Calculated properties

Task: estimate the r2SCAN+rVV10 with HSE06 band edges result for C2/m NbAs2(001) on Ia-3 La2O3(110) (remark: this method failed a lab check: a barrier's change between two metals on one substrate).
Answer: electron barrier 1.46 eV and hole barrier 3.45 eV

Q: What does r2SCAN with HSE06 band edges give for the ErSi/BP(001) interface (remark: this method failed a lab check: a barrier's change between two contacts on one III–V crystal; this method failed a lab check: a barrier's change between two nitrides or other such compounds on Si or Ge; 4f levels left out)?
A: The electron barrier is 0.87 eV and the hole barrier is 1.08 eV.

Q: What does r2SCAN+rVV10 with HSE06 band edges give for P6222 NbSi2(10-10) on Pm-3m SrTiO3(110) (remark: this method failed a lab check: a barrier's change between two metals on one substrate)?
A: The electron barrier is 0.11 eV and the hole barrier is 3.23 eV.

Task: estimate the r2SCAN with HSE06 band edges result for Ta5Si3 on Si(111), with segregated Ir (remark: this method failed its lab check).
Answer: electron barrier 0.60 eV and hole barrier 0.51 eV

Task: estimate the r2SCAN+rVV10 with HSE06 band edges result for Sn(100) bonded to KCl(001).
Answer: electron barrier 3.21 eV

Q: What does r2SCAN+rVV10 with HSE06 band edges give for the TiN(110)–single-layer h-BN interface?
A: The electron barrier is 1.401 eV and the hole barrier is 4.22 eV.

Task: estimate the r2SCAN+rVV10 with HSE06 band edges result for Pt(001) bonded to LiYF4(112).
Answer: electron barrier 5.11 eV

Task: estimate the r2SCAN+rVV10 with HSE06 band edges result for Pnma TiB(001) on P4/nmm AcOBr(001) (remark: this method failed a lab check: a barrier's change between two metals on one substrate).
Answer: electron barrier 0.95 eV and hole barrier 4.24 eV

Task: estimate the r2SCAN+rVV10 with HSE06 band edges result for a fcc Co(110) contact to SiC(110) [F-43m] (remark: this method failed a lab check: a barrier's change between two metals on one substrate).
Answer: electron barrier 0.74 eV and hole barrier 1.48 eV
Experimentally, Co on SiC (6H) has a Schottky barrier for electrons of 1.39 eV (300 K, n-type, linear fit in T, C-V).

Q: What does r2SCAN with HSE06 band edges give for the Ca5Ge3/SiGe(001) interface?
A: The electron barrier is 0.52 eV and the hole barrier is 0.52 eV.

Q: What does r2SCAN with HSE06 band edges give for Pd3B on InP(110) (remark: this method failed its lab check)?
A: The electron barrier is 0.26 eV and the hole barrier is 1.07 eV.

Q: What does r2SCAN with HSE06 band edges give for IrSi on SiGe(001)?
A: The electron barrier is 0.75 eV and the hole barrier is 0.28 eV.

Q: What does r2SCAN with HSE06 band edges give for Zr5Si3 on Si(001), with segregated Al (remark: this method failed its lab check)?
A: The electron barrier is 0.31 eV and the hole barrier is 0.81 eV.

Q: What does r2SCAN+rVV10 with HSE06 band edges give for a tetragonal CoSn2(101) contact to β-BaO2H2(001) (remark: this method failed a lab check: a barrier's change between two metals on one substrate)?
A: The electron barrier is 3.10 eV and the hole barrier is 3.38 eV.

Q: What does r2SCAN+rVV10 with HSE06 band edges give for Fm-3m LaS(100) on Amm2 BaTiO3(100) (remark: this method failed a lab check: a barrier's change between two metals on one substrate)?
A: The electron barrier is 0.18 eV and the hole barrier is 3.34 eV.

Q: What does r2SCAN+rVV10 with HSE06 band edges give for monolayer TiS3 on IrO2(110) (remark: the sheet didn't stay whole; this method failed a lab check: a barrier's change between two contacts, against spectra)?
A: The electron barrier is 0.132 eV and the hole barrier is 0.983 eV.